DFT results

| crystal | space group | functional | net spin moment [μ_B/atom] |
|---|---|---|---|
| CuTiF6 | P21/c | r2SCAN+U+rVV10 | 0.00 |
| Hf4CN3 | R-3m | DFT-PBEsol | 0.00 |
| Pt2S5 | Pmmm | r2SCAN+rVV10 | 0.00 |
| Ti3Ag5Au2C2 | P-3m1 | DFT-r2SCAN | 0.00 |